Computed values

According to HISS + one-dimensional multiphonon theory with HSE06 coupling, a vacancy of Hf in HfO2 (Pca21) (net spin 1 μB at charge -1 and 0 μB at charge -2) (remark: from an extrapolated curve; near or past the s-wave limit, so it only shows fast capture; such values missed their lab check badly, and real capture can be far faster) has a direct multiphonon-emission cross section for valence-band hole capture at 300 K, q = -2 of 3.1e-14 cm².
According to HISS + one-dimensional multiphonon theory with HSE06 coupling, S on Si's site in 4H-SiC (P63mc) (on the quasi-cubic site of Si, net spin 0 μB at charge +2 and 1 μB at charge +1) (remark: the same atoms are lower as another defect; such values missed their lab check badly, and real capture can be far faster) has a direct multiphonon-emission cross section for valence-band hole capture at 300 K, q = +1 of 1.9e-20 cm².
At the HISS + one-dimensional multiphonon theory with HSE06 coupling level, P_Al in α-alumina (R3̄c, rhombohedral) (overall spin moment 0 μB when the defect charge is -2, 1 μB when it is -3) (remark: one charge is never the lowest (negative U); the carrier changes its orbital on the way; from an extrapolated curve; such values missed their lab check badly, and real capture can be far faster) shows an electron trapping cross-section at 300 K, direct multiphonon mechanism, trap charge -2 before capture of 1.2e-20 cm².
At the HSE06 + one-dimensional multiphonon theory level, the Hᵢ–Ge_Ga pair in gallium nitride (N↑ − N↓ equivalent to 1 μB at q = +1 and 0 μB at q = 0, higher-lying local minimum at q = +1) (remark: one charge is never the lowest (negative U); the pair isn't bound at some charges; such values missed their lab check badly, and real capture can be far faster) shows an electron trapping cross-section at 300 K, direct multiphonon mechanism, trap charge +1 before capture of 3.2e-14 cm², an electron trapping cross-section at 150 K, direct multiphonon mechanism, trap charge +1 before capture of 3.2e-14 cm², an electron trapping cross-section at 450 K, direct multiphonon mechanism, trap charge +1 before capture of 3.8e-14 cm², a direct multiphonon electron capture coefficient at 300 K for the defect in charge state +1 of 8.4e-07 cm³/s, an Eσ for electron capture near 300 K, initial charge state q = +1 of 0.01 eV and a direct multiphonon-emission cross section for valence-band hole capture at 300 K, q = 0 of 6.1e-17 cm².